[HSE06] Ra2PO2N2H (P2_12_12_1, No. 19): theoretical band gap = 4.12 eV
[r²SCAN] Cs2AgVTeS3 (Cc, No. 9): theoretical band gap = 1.31 eV
[r²SCAN] NaLi2BO3 (P21/m): theoretical band gap = 5.23 eV
[HSE06] Ba15GdMnSc15O40 (P1, No. 1): theoretical band gap = 2.72 eV
[r2SCAN+rVV10] K4PtIn2 (P-3m1, No. 164): theoretical band gap = 0.00 eV
[HSE06] Al34(NH)4(NH2)N31 (Cm): theoretical band gap = 5.02 eV
[r²SCAN] Ti4V2Au5C5 (P6_3/mmc, No. 194): theoretical band gap = 0.00 eV
[G0W0 with spin-orbit coupling] Lu2YO3(OH)Se (R-3m, No. 166): theoretical band gap = 3.59 eV
[r²SCAN] CaTi4SiN3 (P4/nmm): theoretical band gap = 0.00 eV
[HSE06] Ba4La3H17 (R-3, No. 148): theoretical band gap = 3.53 eV
[HSE06] ordered In0.5Al0.5Sb (I-42d, No. 122): theoretical band gap = 1.34 eV
[HSE06] CrSi2-type WAl2 (P6222): theoretical band gap = 0.00 eV
[r²SCAN] Mg9ScZr8N18 (C2/m, No. 12): theoretical band gap = 0.00 eV
[r²SCAN] calcium titanium trioxide (R3c, No. 161): theoretical band gap = 3.22 eV; vs experimental value: CaTiO3 (Pnma): band gap 3.62 eV
[PBEsol] ThMg34B70 (P6/m): theoretical band gap = 0.00 eV
[HSE06] zinc blende beryllium monosulfide (F-43m, No. 216): theoretical band gap = 4.09 eV; vs experimental value: band gap 5.5 eV
[optB86b-vdW] HfNb2Te9 (P21/m): theoretical band gap = 0.00 eV
[PBEsol] Ba3(O2)7 (Cmmm, No. 65): theoretical band gap = 0.00 eV
[HSE06] ZnGe2S2Br2 (Pm, No. 6): theoretical band gap = 1.60 eV
[HSE06] Gd2B4O9 (P-1): theoretical band gap = 7.22 eV
[r2SCAN+rVV10] emplectite (BiCuS2): theoretical band gap = 0.71 eV; vs experimental value: band gap 1.65 eV
[r²SCAN] DyPaO4 (R-3m, No. 166) (remark: 4f levels left out): theoretical band gap = 3.62 eV
[r2SCANh] Cu2Ti3O7 (P-1, No. 2): theoretical band gap = 2.04 eV
[HSE06] TaW2MoTcO15 (P-1): theoretical band gap = 2.77 eV
[HSE06] ordered BeTe0.75Se0.25 (I-42m, No. 121): theoretical band gap = 2.74 eV
[HSE06+D3] CsAlTe2 (I-42d): theoretical band gap = 3.07 eV
[HSE06] Ba7Sr6Hg(O2)14 (P-1, No. 2): theoretical band gap = 3.28 eV
[r²SCAN] Mo3CrSi8 (P4/mmm, No. 123): theoretical band gap = 0.00 eV
[HSE06] HgOS (P2_1, No. 4): theoretical band gap = 1.94 eV
[r2SCANh] Ba20AgW6ReO42 (R-3, No. 148): theoretical band gap = 2.66 eV
[G0W0 with spin-orbit coupling] Cd3Sn2TeI4Br4 (P-3m1, No. 164): theoretical band gap = 2.09 eV
[HSE06] Tl2Ca11Ge17O48 (P1): theoretical band gap = 3.39 eV